{"formula": "ZrMoRu2N2", "sg": "P4mm, tetragonal", "case": "at 2 GPa", "xc": "PBE", "density of states N(E) averaged over approximately E_F ± 0.2 eV [states/eV per atom]": 0.772}